Calculated properties

crystal, symmetry, theory, lowest plasma frequency of any direction [eV], highest plasma frequency of any direction [eV], plasma frequency along a [eV], plasma frequency along b [eV], plasma frequency along c [eV], root-mean-square Fermi velocity [10⁵ m/s]
Hf5Sb4, P6_3/mcm, DFT (r2SCAN), 2.58, 4.27, 2.58, 2.58, 4.27, 3.41